PBEsol+DMFT run on CaFeO2 (space group P4/mmm) finished: maximum long-time d-shell magnetic moment in the paramagnetic phase = 3.877 Bohr magnetons, maximum equal-time d-shell moment = 3.893 Bohr magnetons
DFT (LDA) run on Mo3VSeTe7 (space group P3m1, #156), neutral Mo vacancy (site 2 of 3), 36-atom supercell, elemental reference states (remark: doubtful: it includes the strain energy of another functional's geometry) finished: defect formation energy = 3.43 eV
DFT (LDA) run on AlB2-type TaB2 (space group P6/mmm, #191), Nb on the Ta site, substituted fraction x = 1/8 finished: DOS within ~0.4 eV of E_F = 0.312 states/eV per atom
mBEEF run on Ru5Si (space group P2/m) finished: calculated electronic band gap = 0.00 eV
r²SCAN+rVV10+SOC run on Y3ZrRh4 (space group P4/mmm, #123) finished: DOS within ~0.4 eV of E_F = 0.547 states/eV per atom
DFT-r2SCAN run on MgHfPtZn (space group F-43m, #216) finished: DOS within ~0.4 eV of E_F = 0.387 states/eV per atom
DFT-PBEsol run on HfCo8 (space group I4/mmm), Ni substituting for Co (next to 10 Co and 2 Hf), 1 in 24 finished: DOS within ~0.4 eV of E_F = 1.093 states/eV per atom, spin polarization ratio near the Fermi energy = -57.66 %, total spin magnetic moment of the cell = 31.73 Bohr magnetons, largest atomic spin magnetic moment = 1.493 Bohr magnetons
BEEF-vdW run on Ta2NbFe9 (space group R-3m), neutral Fe vacancy (site 2 of 3), 36-atom cell finished: DOS within ~0.4 eV of E_F = 1.104 states/eV per atom, spin polarization ratio near the Fermi energy = -11.07 %, total spin magnetic moment of the cell = 42.51 Bohr magnetons, largest atomic spin magnetic moment = 2.194 Bohr magnetons
DFT-PBEsol run on In2Al3PAs4 (space group R3m), Ga substituting for In (site 2 of 2), 1 in 8 finished: substitution energy = -0.39 eV
DFT-HSE06 run on alpha-NiMoO4, Au on the Mo site (site 2 of 2), substituted fraction x = 1/4 finished: substitution energy = 13.26 eV
DFT-HSE06 run on K2NaZnF6 (space group Fm-3m, #225) (remark: doubtful: it includes the strain energy of another functional's geometry) finished: E_f = -2.39 eV per atom
DFT-r2SCAN run on YLu3Si4 (space group Cm, #8) finished: D_calc = 7.419 g/cm^3, mean distance to the closest neighbouring atom = 2.677 Å, lattice parameter along the a axis = 8.351 Å, lattice parameter b = 7.545 Å, length of lattice vector c = 5.565 Å, conventional unit cell angle β = 112.0 °